Formula & Symmetry & Case & Theory & Remark & Result \\
\hline
trigonal CrNb2Ba3O9 & P-3m1, trigonal & - & HSE06 & - & electronic DOS in a window of about ±0.4 eV centered on the Fermi energy 0.114 states/eV per atom; spin polarisation near the Fermi level -94.23 %; maximum local spin moment 2.508 μ_B \\
tetragonal Cu3Sc2 & I4/mmm, tetragonal & - & HSE06 & - & electronic DOS in a window of about ±0.4 eV centered on the Fermi energy 0.468 states/eV per atom \\
tetragonal In2Pd9Sb & P4/mmm, tetragonal & - & LDA & - & electronic DOS in a window of about ±0.4 eV centered on the Fermi energy 0.621 states/eV per atom \\
monoclinic InBa2Te4 & P21/m, monoclinic & point defect Y_Ba (11-fold site), on 1 of 8 sublattice sites & r²SCAN+SOC & doubtful: the cells may differ in a second way, such as a distortion that only some of them made, so their differences needn't come from the stated change & electronic DOS in a window of about ±0.4 eV centered on the Fermi energy 0.130 states/eV per atom \\
double perovskite NbEuBa2O6 & I4/m, tetragonal & - & r2SCAN & - & electronic DOS in a window of about ±0.4 eV centered on the Fermi energy 0.282 states/eV per atom; spin polarisation near the Fermi level 100 %; maximum local spin moment 5.895 μ_B \\
L12 Al3Ti & Pm-3m, cubic & point defect Re_Al, on 1 of 24 sublattice sites & r²SCAN+SOC & - & electronic DOS in a window of about ±0.4 eV centered on the Fermi energy 0.457 states/eV per atom \\
cubic AuNi4S8 & F-43m, cubic & point defect V_S⁰ (3-fold site), 26 atoms/cell & r²SCAN+rVV10 & - & electronic DOS in a window of about ±0.4 eV centered on the Fermi energy 0.484 states/eV per atom \\
tetragonal InZn4Ba2Ge3 & P-4m2, tetragonal & - & r2SCAN & - & electronic DOS in a window of about ±0.4 eV centered on the Fermi energy 0.265 states/eV per atom \\